| Crystal | Space group | Case | Method | Remark | Result |
|---|---|---|---|---|---|
| Ba₂ScTiO₆ | No. 225 | in the Ba₂ScSnO₆ lattice | HSE06 | - | mean density of states in a window of roughly ±0.2 eV centred on EF 0.514 states/eV per atom |
| N₂H₈AtCl | No. 216 | 6 GPa | PBEsol | - | V/N 9.7 Å³ per atom |
| ZrAuCu | No. 187 | - | MACE-MPA-0 (machine-learned potential) | - | lowest zone-center optical phonon frequency (negative if imaginary) 76.51 1/cm |
| Ge₂BiNbO₆ | No. 146 | - | HSE06 | - | computed lowest direct bandgap 3.062 eV |
| Li3ClI2 | Imm2 | -0.75% biaxial strain in the (001) plane | PBEsol | without LO-TO splitting | highest-frequency Γ mode without LO–TO splitting 364 1/cm |
| La2Ni2Ga | Immm | - | MVS | - | mean density of states in a window of roughly ±0.2 eV centred on EF 0.694 states/eV per atom |
| AuNiAgIn | No. 22 | - | MS-PBEl | - | mean density of states in a window of roughly ±0.4 eV centred on EF 0.508 states/eV per atom |
| InGaAl₃N₅ | No. 160 | - | LDA | - | effective mass of electrons 0.25 m_0 |
| CaPtCu₂ | No. 160 | - | LDA | - | V/N 17.9 Å³ per atom |
| ZnTi₅ | No. 187 | in the MgTi₅ lattice | r²SCAN | - | ρ(300 K) 63.9 μΩ cm |
| cooperite (platinum monosulfide) | - | applied [110]–[001] shear of +2.25% | PBEsol | - | lowest zone-center optical phonon frequency (negative if imaginary) 107.6 1/cm |
| Rb₂K₃AuO₂Te | No. 25 | in the Rb₂K₃AgO₂Te lattice | PBEsol | - | static relative permittivity 8.1 |
| Mg₂ZnN₂ | No. 139 | under uniaxial strain of -2% in the [100] direction | r²SCAN | - | strain energy per atom 4.187 meV per atom; σ_uniaxial (tensile > 0) -5.450 GPa |
| Na₂BeGeSe₃S | No. 1 | (001) in-plane biaxial strain of +1.5%, no out-of-plane cell relaxation | r²SCAN | - | static relative permittivity 9.8 |
| UNI | No. 129 | - | LDA (VWN) | doubtful | mean density of states in a window of roughly ±0.2 eV centred on EF 1.911 states/eV per atom; spin polarization near EF 99.94 % |
| Mn2PtNi9 | P-3m1 | - | r²SCAN | - | ρ 10.05 g/cm^3; average nearest-neighbour interatomic distance 2.513 angstrom; unit-cell parameter a 5.061 angstrom; unit-cell edge length c 6.206 angstrom; avg. distance from Mn to its 12 NNs 2.529 angstrom; avg. distance from Pt to its 12 NNs 2.537 angstrom |
| ScCoIr₂B₂ | No. 66 | (010) plane strained biaxially by -1% | HSE03 | - | computed electronic band gap 0.00 eV |
| K3ScCl6 | R-3 | +1.6% uniaxial strain along [0001] | PBEsol | - | V/N 30.1 Å³ per atom |
| CaAg2La | Fm-3m | - | LDA (VWN) | - | mean density of states in a window of roughly ±0.2 eV centred on EF 0.751 states/eV per atom; average band velocity magnitude at EF 4.363 10⁵ m/s |
| Cd₄HgS₄Se | No. 160 | - | HSE06 | - | V/N 26.3 Å³ per atom |
| Au₄Li | No. 139 | - | PBEsol | without LO-TO splitting | highest-frequency Γ mode without LO–TO splitting 387 1/cm |
| TiIrRuAl₆ | No. 99 | - | HISS | - | mean density of states in a window of roughly ±0.2 eV centred on EF 0.221 states/eV per atom |
| Sr3Cu2Mg2P4 | P-3m1 | - | r2SCAN+SOC | - | effective mass of electrons 0.63 m_0 |
| Na₂PdH₄ | No. 139 | - | PBEsol | - | V/N 12.9 Å³ per atom |
| ZnHgS2 | Pmn21 | -1.5% biaxial strain in the (001) plane | M06-2X | - | computed electronic band gap 3.94 eV |
| ZrTi₂W | No. 123 | - | LDA | - | mean density of states in a window of roughly ±0.2 eV centred on EF 1.549 states/eV per atom; average band velocity magnitude at EF 3.137 10⁵ m/s |
| Ce₂N₂Se | No. 164 | (0001) in-plane biaxial strain of -3%, no out-of-plane cell relaxation | DD-r2SCANH | - | computed lowest direct bandgap 1.826 eV |
| B2PAs | Pmc21 | - | r²SCAN | doubtful | static relative permittivity 9.1 |
| MgZn₂N₂ | No. 164 | (0001) plane strained biaxially by +1% | r²SCAN | - | unit-cell parameter a 3.344 angstrom; unit-cell edge length c 5.677 angstrom; ρ 5.529 g/cm^3; average nearest-neighbour interatomic distance 2.097 angstrom; minimum first-shell coordination distance d_min of Zn 2.034 angstrom; distance from Zn to its farthest first-shell neighbor 2.034 angstrom |
| CdAs₂ (cadmium diarsenide) | No. 98 | - | HSE06 | without LO-TO splitting | highest-frequency Γ mode without LO–TO splitting 265 1/cm |
| AuLiCu₂ | No. 123 | - | vdW-DF-cx | - | ΔHf -0.18 eV atom⁻¹ |
| Heusler TiPd2Sn | Fm-3m | - | LDA | without LO-TO splitting | highest-frequency Γ mode without LO–TO splitting 182 1/cm |